At the PET-OMat-S (machine-learned potential) level, Ag2Te2S [#12] shows a minimum optical phonon frequency ω_min at the Γ point (imaginary modes negative) of 25.79 cm^-1.

According to DFT-PBEsol, KTl3I4 [Cmmm] has a minimum optical phonon frequency ω_min at the Γ point (imaginary modes negative) of 15.62 cm^-1.

According to PET-OMat-S (machine-learned potential), Ag2CuAl [P4/mmm] has a minimum optical phonon frequency ω_min at the Γ point (imaginary modes negative) of 79.10 cm^-1.

At the DFT-r2SCAN level, alpha-Na2UO4 ([100], [010] shear strain component = +3%) shows a minimum optical phonon frequency ω_min at the Γ point (imaginary modes negative) of 57.78 cm^-1, an average ε∞ of 3.579 and a directionally averaged long-wavelength refractive index of 1.892.

According to PET-OMat-S (machine-learned potential), Ta5W2 [#139] has a minimum optical phonon frequency ω_min at the Γ point (imaginary modes negative) of 54.54 cm^-1.

According to BLYP, NbAg2 [P6/mmm] has a minimum optical phonon frequency ω_min at the Γ point (imaginary modes negative) of 48.04 cm^-1.

According to PET-MAD-S 1.6 (machine-learned potential), TiNbWRu3 [P4mm] has a minimum optical phonon frequency ω_min at the Γ point (imaginary modes negative) of 59.22 cm^-1.

According to PET-OMat-S (machine-learned potential), ordered Sn1.5Si1.5N4 [#146] has a minimum optical phonon frequency ω_min at the Γ point (imaginary modes negative) of 113.0 cm^-1.

According to PET-MAD-S 1.6 (machine-learned potential), TaZr4W5 [P4/mmm] has a minimum optical phonon frequency ω_min at the Γ point (imaginary modes negative) of 31.04 cm^-1.

According to DFT-r2SCAN, antifluorite Mg2Ge [#225] (lattice fixed to that of Mg2Si) has a minimum optical phonon frequency ω_min at the Γ point (imaginary modes negative) of 227.9 cm^-1.

At the rVV10 level, C3H5AuClN [P21/m] (at 2 GPa) shows a minimum optical phonon frequency ω_min at the Γ point (imaginary modes negative) of 37.52 cm^-1.

At the MACE-MPA-0 (machine-learned potential) level, Sc3In3SnSe8 [R-3m] shows a minimum optical phonon frequency ω_min at the Γ point (imaginary modes negative) of 30.28 cm^-1.

According to DFT (LDA), HgF [#139] (under 1.5 GPa pressure) has a minimum optical phonon frequency ω_min at the Γ point (imaginary modes negative) of 44.42 cm^-1.

At the PET-OMAD-S (machine-learned potential) level, Sr4CaCd [#123] shows a minimum optical phonon frequency ω_min at the Γ point (imaginary modes negative) of 38.37 cm^-1.

According to MACE-MPA-0 (machine-learned potential), LiNbRhTl [#216] has a minimum optical phonon frequency ω_min at the Γ point (imaginary modes negative) of 159.2 cm^-1.

At the MACE-MPA-0 (machine-learned potential) level, CaBPO5 [#154] shows a minimum optical phonon frequency ω_min at the Γ point (imaginary modes negative) of -119.6 cm^-1.